DFT results

We ran DFT-PBEsol on AlHO2 [#205] (+1.6% [001] uniaxial strain) and found that its electron effective mass m* is 0.36 m_0. We ran DFT (r2SCAN) on B2LaO6Sc [#148] (remark: doubtful) and found that its electron effective mass m* is 5.16 m_0. We ran PBEsol+D3(BJ) on GeO8Si2Sn [#143] (2 GPa) and found that its electron effective mass m* is 0.69 m_0. When AlGa2N4Y [#82] (+0.8% [001] uniaxial strain) is calculated with DFT-PBEsol, the electron effective mass m* is 0.26 m_0. We ran r2SCAN+D3(BJ) on As2PbSi [#160] (remark: doubtful: the gap is so narrow that the bands may be inverted) and found that its electron effective mass m* is 0.32 m_0. We ran PBE+D3 on rock-salt CsCl [Fm-3m] and found that its electron effective mass m* is 0.43 m_0. We ran revPBE+D3(BJ) on GeO8Si3 [#12] (ε_biax = +0.5% in the (100) plane) and found that its electron effective mass m* is 0.43 m_0. We ran mBJ on SSeTe2Zn4 [#156] and found that its electron effective mass m* is 0.23 m_0. When BaCaTiZrO6 [F-43m] (on the lattice of SrCaTiZrO6) is calculated with DFT (r2SCAN), the electron effective mass m* is 0.62 m_0. When AsIn3P2 [#25] is calculated with mBJ, the electron effective mass m* is 0.09 m_0. When PbBi2TiO6 [R32] (at 6 GPa) is calculated with DFT (LDA), the electron effective mass m* is 3.01 m_0. When GeHfO4 [#216] is calculated with DFT (r2SCAN), the electron effective mass m* is 0.72 m_0. When GeO8Zr3 [#47] is calculated with DFT-PBE, the electron effective mass m* is 0.35 m_0. When CdIn2SiO6 [I4/m] is calculated with DFT (LDA) (remark: doubtful: the gap is so narrow that the bands may be inverted), the electron effective mass m* is 0.51 m_0. We ran PBEsol+D3(BJ) on α-quartz SiO2 [P3221] (+2.4% biaxial strain in the (0001) plane, other dimensions held) and found that its electron effective mass m* is 2.11 m_0. When SiO2 (amorphous) is measured, the electron mass is 0.5 m_e (film, tunnelling effective mass, thermally grown thin oxide, Fowler-Nordheim tunnelling). We ran DFT-PBE on GeMgSr [#216] (lattice parameters set to CaMgGe values) and found that its electron effective mass m* is 0.44 m_0. When CdPbSSe [#25] is calculated with DFT (r2SCAN), the electron effective mass m* is 0.45 m_0. When GeMg2O6Ti [#146] is calculated with RPBE (remark: doubtful), the electron effective mass m* is 2.35 m_0. We ran revPBE+D3(BJ) on a free-standing 2D crystal of AuBr and found that its electron effective mass m* is 2.70 m_0. We ran DFT (LDA) on BiGeSb3Te7 [#156] (remark: doubtful: the gap is so narrow that the bands may be inverted) and found that its electron effective mass m* is 0.11 m_0. When Zr3Ti2O10 [I4/mmm] (at 3 GPa) is calculated with DFT-PBE (remark: doubtful), the electron effective mass m* is 2.18 m_0. We ran RPBE on CsCuO [I4/mmm] and found that its electron effective mass m* is 0.45 m_0. We ran DFT-PBE on Zr3N2O3 [Cmc21] (-0.75% biaxial strain in the (001) plane) and found that its electron effective mass m* is 1.20 m_0. When AlGa4N6Sc [#8] is calculated with DFT-PBEsol, the electron effective mass m* is 0.26 m_0.